We ran r²SCAN+rVV10 on H2O adsorbed on a full inhibitor layer of iodoethane (bound by EtI → C2H5* + I*; 2.7 per nm²) on bare Cu(111) slab (1.48 nm² of surface per supercell) and found that its shortest distance from the molecule's O to the surface's Cu is 2.18 Å and its net Bader charge of the adsorbed molecule is 0.01 e.